{"compound": "MgPd(100)/BaMg₂Bi₂(10-11)", "method": "r²SCAN+rVV10 with HSE06 band edges", "remark": "this method failed a lab check: a barrier's change between two metals on one substrate", "hole Schottky barrier [eV]": 0.07}
{"compound": "amorphous Ti0.8Ga0.2O1.63N0.18 on GaN", "method": "r²SCAN with hybrid band edges", "remark": "a learned potential made the glass; this method missed its lab check", "valence-band offset ΔE_v (hole barrier) [eV]": 0.509}
{"compound": "Tl on SiGe(001)", "method": "r²SCAN with HSE06 band edges", "hole Schottky barrier [eV]": 0.17}
{"compound": "a-Sr₀.₉Al₀.₁O₁.₀₅ on GaN", "method": "r²SCAN with hybrid band edges", "remark": "a learned potential made the glass; this method missed its lab check", "valence-band offset ΔE_v (hole barrier) [eV]": 0.024}
{"compound": "a-SiO₂ on SiGe (50% Ge) (001)", "method": "r²SCAN with HSE06 band edges", "remark": "the glass was annealed by switching bonds; this method missed its lab check", "valence-band offset ΔE_v (hole barrier) [eV]": 3.99, "internal photoemission barrier [eV]": 3.18}
{"compound": "V on Ga2AsP(001)", "method": "r²SCAN with HSE06 band edges", "remark": "this method failed a lab check: a barrier's change between two contacts on one III–V crystal; this method failed a lab check: a barrier's change between two nitrides or other such compounds on Si or Ge", "hole Schottky barrier [eV]": 0.70}
{"compound": "fcc Co(110)/rhombohedral GeTe(11-20)", "method": "r²SCAN+rVV10 with HSE06 band edges", "remark": "this method failed a lab check: a barrier's change between two metals on one substrate", "hole Schottky barrier [eV]": 0.24}
{"compound": "H-terminated diamond(001) contacted by Ti₃SiC₂", "method": "r²SCAN with HSE06 band edges", "remark": "this method failed its lab check", "hole Schottky barrier [eV]": 0.30}
{"compound": "AlGaAs₂(110) contacted by CaPb₃", "method": "r²SCAN with HSE06 band edges", "remark": "this method failed its lab check", "hole Schottky barrier [eV]": 0.71}
{"compound": "AlGaAs₂(001) contacted by ZrN", "method": "r²SCAN with HSE06 band edges", "remark": "this method failed a lab check: a barrier's change between two contacts on one III–V crystal; this method failed a lab check: a barrier's change between two nitrides or other such compounds on Si or Ge", "hole Schottky barrier [eV]": 0.61}
{"compound": "a-Al₀.₉Sm₀.₁O₁.₅ on GaN", "method": "r²SCAN with hybrid band edges", "remark": "a learned potential made the glass; 4f levels left out; this method missed its lab check", "valence-band offset ΔE_v (hole barrier) [eV]": 1.197}
{"compound": "amorphous Al0.8Ta0.2O1.7 on GaN", "method": "r²SCAN with hybrid band edges", "remark": "a learned potential made the glass; this method missed its lab check", "valence-band offset ΔE_v (hole barrier) [eV]": 1.183}